Calculated properties

rhombohedral Ni3Ag3Sn2 (space group R-3m) by r2SCAN+rVV10 (remark: doubtful: it includes the strain energy of another functional's geometry) => formation energy 0.03 eV per atom
tetragonal RuPtNi2Al4 (space group P4mm) by DFT (PBEsol) => formation energy -0.76 eV per atom
orthorhombic Hf2TaGe6 (space group C222) by r2SCAN meta-GGA => formation energy -0.35 eV per atom
tetragonal SrLaGaO4 (space group I4mm) by SevenNet-l3i5 (machine-learned potential) => formation energy -2.72 eV per atom
orthorhombic HfTaGe (space group Pnma) by WC (remark: doubtful: it includes the strain energy of another functional's geometry) => formation energy -0.61 eV per atom
orthorhombic Ni2InTe (space group Pbcm) by PET-OMat-S (machine-learned potential) => formation energy -0.18 eV per atom
tetragonal V5Al4 (space group I4/mmm) by DFT (PBEsol) => formation energy -0.16 eV per atom
hexagonal PbS (space group P63/mmc) by revTPSS (remark: doubtful: it includes the strain energy of another functional's geometry) => formation energy -0.51 eV per atom; vs experimental value: PbS (Fm-3m): formation enthalpy = -100.4 kJ/mol (298 K)
monoclinic AgCdGaTeSe2 (space group Cc) by HSE06 hybrid DFT => formation energy -0.54 eV per atom
orthorhombic BaPbZr2O6 (space group Imm2) by HSE06 hybrid DFT => formation energy -3.03 eV per atom
tetragonal ScAlV2O8 (space group I-4m2) by HSE06 hybrid DFT => formation energy -2.74 eV per atom
Zr2TiN2 (space group C2/m) by DFT (PBEsol) => formation energy -1.63 eV per atom